Crystal & Symmetry & Theory & Bulk modulus K [GPa] \\
\hline
CrTa7 & R-3m, #166 & r²SCAN & 185 \\
VHfO4 & P2/c, #13 & r²SCAN & 246 \\
K3NpO6 & P21/c, #14 & r²SCAN & 31 \\
BiIn2P & I-42d, #122 & r2SCAN+rVV10 & 51 \\